Calculated properties

With r²SCAN, we obtain for Pt3ZnB (platinum zinc boride) (space group C2/m, monoclinic) an interband ε2 (0.5 eV) of 70, an interband ε2 (0.75 eV) of 30, an interband ε2 (1 eV) of 22, an interband ε2 (1.25 eV) of 18, an interband ε2 (1.5 eV) of 19 and an interband ε2 (2 eV) of 19.

With r²SCAN, we obtain for VMnB4 (space group P6/mmm) an absorption of a small sphere in water (400 to 700 nm) of 15 μm²/μm³ and an absorption of a small sphere in water (700 to 1350 nm) of 5.1 μm²/μm³.

With r²SCAN, we obtain for KGa(SO4)2 (space group C2/m, monoclinic) an energy above hull of 0.0 meV/atom, a cohesive energy of 4.47 eV/atom and a density of 3.12 g/cm³.

With r²SCAN, we obtain for Sr2Pt4Ga3Ge (strontium platinum gallium germanide) (space group P-4m2, tetragonal) a field gradient Vzz (Sr) of 0.88 ×10²¹ V/m², a field gradient's asymmetry (Sr) of 0.47, a quadrupole coupling size (Sr) of 6.48 MHz, a highest NQR line (Sr) of 1.06 MHz, a field gradient Vzz (Ge) of -4.47 ×10²¹ V/m² and a field gradient's asymmetry (Ge) of 0.00.

Calculations on Dy2Cu(SO4)2(TeO3)2 (space group P-1, triclinic) with r2SCAN+U yield a sizes of spin moments without 4f moments (with spin-orbit coupling, Cu) of 0.75 μB.

With r2SCAN+U, we obtain for SrCoNpO5 (strontium cobalt neptunium oxide) (space group C2/c, monoclinic) a sizes of spin moments (with spin-orbit coupling, Co) of 2.45 μB, a sizes of spin moments (with spin-orbit coupling, Np) of 0.98 μB and a net spin moment (with spin-orbit coupling) of 3.94 μB per formula unit.

With r2SCAN+rVV10, we obtain for Ba4Pd2Bi5 (space group P2/m) an electrons per atom (filled shells, Bi 6p) of 3.9 and a band centre from the Fermi level (filled shells, Bi 6p) of -2.17 eV.

Calculations on Ba4Sr3Zn intermetallic (space group P4/mmm, tetragonal) with r²SCAN yield a magnetic moment of 0.04 μB per atom.

With r²SCAN, we obtain for VCrRuGe (space group F-43m) a wavelength (dip in reflectance) of 400 nm and a reflectance (dip in reflectance) of 57 %.

With r2SCAN+U shifted to the HSE06 gap, we obtain for NaZr2TiF11 (space group C2/m) a refractive index at long wavelengths of 1.58, an electronic permittivity of 2.51, a refractive index at 589 nm of 1.46, a birefringence at long wavelengths of 0.139, a birefringence at 589 nm of 1.031 and an onset of direct absorption at 1 per μm of 1.78 eV.

Calculations on Sc6IrP2 (space group P-62m) with r²SCAN yield a permittivity at 633 nm (ε1) of -3.0 and a permittivity at 633 nm (ε2) of 13.

Calculations on Y3MgZn2 intermetallic (space group P4/mmm, tetragonal) with r²SCAN yield a nearest neighbours (Y–Zn) of 3.05 Å and a nearest neighbours (Y–Mg) of 3.33 Å.